amorphous SiO2 with 4.1 OH per nm², N atom (in a molecule with no bond to the surface; bonded to 2 C and Sn; accepting an H bond from O) of intact adsorbed Sn(NMe2)4, coverage 0.69 per nm² by r2SCAN+rVV10 (remark: one small patch, and a learned potential made the glass; the surface is metastable, as it has a lower form; at best metastable, as a reacted form is lower) => bond length d(N-C) 1.47 angstrom, bond length d(N-Sn) 2.10 angstrom, H···A contact length of the accepted hydrogen bond (D = O) 1.43 angstrom, vertical distance above the highest heavy atom of the adsorbate-free surface 1.5 angstrom
4H-silicon carbide, N interstitial (N$_{\mathrm{i}}$), 4H, q = +1, point group C1 (approximately Cs) by HSE06 at r2SCAN's lattice => N–C bond length at the defect 1.315 angstrom